Calculated properties

[MS-B86bl] As1 Rh1 Zr1 (No. 62): theoretical band gap = 0.0 eV
[mBJ] GaAlTe3 (Cc): theoretical band gap = 1.2 eV
[HISS] Cs2 I4 Te1 (No. 139), (101) face, 12.9 Å slab: theoretical band gap = 2.9 eV
[r2SCAN+SOC] Cr1 Fe3 Ir4 (No. 139), (100) face, 3.7 Å slab (remark: doubtful): theoretical band gap = 0.0 eV
[HSE12s] Al5 Si1 (No. 189), (10-10) face, 16.9 Å slab: theoretical band gap = 0.0 eV
[N12-SX] Al1 Cs1 Se2 (No. 40): theoretical band gap = 3.7 eV
[HSE06] Nb2Si (I4/mcm), (101) surface, 7.8 Å film: theoretical band gap = 0.0 eV
[HSE06] SrCaMgAsSb (Cmc21), (100) surface, 9.0 Å film: theoretical band gap = 1.1 eV
[HSE06] Bi2 Hg1 Sn1 (No. 166), (11-20) face, 6.6 Å slab: theoretical band gap = 0.0 eV
[HSE06] Cs2 Sb1 Tl1 (No. 44): theoretical band gap = 0.6 eV
[GAM] Hf2 N4 Sc3 (No. 12): theoretical band gap = 0.0 eV
[HSE06] Ag1 Bi1 Sr2 (No. 225), (110) face, 8.4 Å slab: theoretical band gap = 0.0 eV